| Formula | Space group | Case | Method | Remark | Result |
|---|---|---|---|---|---|
| BN | F-43m, no. 216 | Pd replacing B | HSE | - | maximum stable charge state, q_max 2 e |
| alpha-AlF3 | R-3c, no. 167 | interstitial Ag atom | r2SCAN with HSE06 band edges | a lower state may be missing; the carriers may be the host's own; a charge may not be stable; a further charge may be stable | maximum stable charge state, q_max 2 e |
| Al3N4Y | Cm, no. 8 | Br replacing N, alloy with ordered site occupancy, 2a crystallographic site with 4 adjacent aluminum atoms, 2.02 Å away on average | DD-RSH-CAM | a further charge may be stable; a lower state may be missing | maximum stable charge state, q_max 2 e; lowest stable charge state 0.00 e |
| cubic O3Sc2 | - | Si replacing O | r2SCAN with HSE06 band edges | a further charge may be stable | maximum stable charge state, q_max 6 e; lowest stable charge state -2 e |